First-principles data

formula & symmetry & theory & result \\
\hline
LiSmCu$_{2}$P$_{2}$ & P$\bar{3}$m1 & DFT-r2SCAN & free-carrier plasma frequency 2.0 eV; rms Fermi velocity √⟨v_F²⟩ 0.63 ×10⁶ m/s; total density of states at E$_{F}$ (spin up + spin down) 0.06 per eV per atom; total e–ph coupling constant 0.12; transport EPC parameter 0.13; energy below which phonons contribute 50% of the transport coupling constant λ$_{tr}$ 16 meV \\
Pd$_{5}$InS & P4/mmm & DFT-r2SCAN & free-carrier plasma frequency 3.2 eV; rms Fermi velocity √⟨v_F²⟩ 0.36 ×10⁶ m/s; total density of states at E$_{F}$ (spin up + spin down) 0.47 per eV per atom; total e–ph coupling constant 0.35; transport EPC parameter 0.39; energy below which phonons contribute 50% of the transport coupling constant λ$_{tr}$ 15 meV \\
Hf$_{2}$Ga & I4/mcm & DFT-r2SCAN & free-carrier plasma frequency 4.2 eV; rms Fermi velocity √⟨v_F²⟩ 0.38 ×10⁶ m/s; ħω_ln 13 meV; root-mean-square phonon energy ħω_2 weighted by electron–phonon coupling 14 meV; λ⟨ω²⟩ 120 meV²; phonon energy at which the cumulative electron-phonon coupling λ(ω) reaches half its total 12 meV \\
Dy$_{3}$SnC & Pm$\bar{3}$m & DFT-r2SCAN & free-carrier plasma frequency 3.3 eV; rms Fermi velocity √⟨v_F²⟩ 0.49 ×10⁶ m/s; ħω_ln 14 meV; root-mean-square phonon energy ħω_2 weighted by electron–phonon coupling 24 meV; λ⟨ω²⟩ 170 meV²; phonon energy at which the cumulative electron-phonon coupling λ(ω) reaches half its total 12 meV \\
Zr$_{5}$GeSb$_{3}$ & P6$_{3}$/mcm & DFT-r2SCAN & free-carrier plasma frequency 2.8 eV; rms Fermi velocity √⟨v_F²⟩ 0.36 ×10⁶ m/s; total density of states at E$_{F}$ (spin up + spin down) 0.47 per eV per atom; total e–ph coupling constant 0.39; transport EPC parameter 0.39; energy below which phonons contribute 50% of the transport coupling constant λ$_{tr}$ 17 meV \\
Y$_{3}$Rh$_{3}$Ga$_{8}$ & Immm & DFT-r2SCAN & free-carrier plasma frequency 3.1 eV; rms Fermi velocity √⟨v_F²⟩ 0.35 ×10⁶ m/s; total density of states at E$_{F}$ (spin up + spin down) 0.54 per eV per atom; total e–ph coupling constant 0.56; transport EPC parameter 0.54; energy below which phonons contribute 50% of the transport coupling constant λ$_{tr}$ 14 meV \\
Hf2GaSb3 & P-4m2 & PBEsol+SOC & free-carrier plasma frequency 3.8 eV; rms Fermi velocity √⟨v_F²⟩ 0.55 ×10⁶ m/s; total density of states at E$_{F}$ (spin up + spin down) 0.40 per eV per atom; total e–ph coupling constant 0.42; transport EPC parameter 0.43; energy below which phonons contribute 50% of the transport coupling constant λ$_{tr}$ 14 meV \\
HoRhGe$_{2}$ & Immm & DFT-r2SCAN & ω$_{p}$ (E ∥ a) 4.9 eV; ħω_p,b 2.0 eV; Drude plasma energy ħω_p in the c direction 2.2 eV \\